Computed values

According to PBEsol+D3(BJ), Al2 As3 Ga1 (space group I-4m2) (uniaxial strain ∥ [001]: +2%) has a volume of 22.5 Å^3/atom.
At the PET-OMat-S (machine-learned potential) level, Be1 Cd1 Se1 Te1 (space group Pmm2) shows a volume of 25.9 Å^3/atom.
At the PBE+D3(BJ) level, HfTe2 (space group P-3m1) shows a volume of 28.6 Å^3/atom.
According to DFT-r2SCAN, C3 Mo2 Si1 Zr2 (space group P63mc) (uniaxial strain ∥ [0001]: -2%) has a volume of 12.8 Å^3/atom.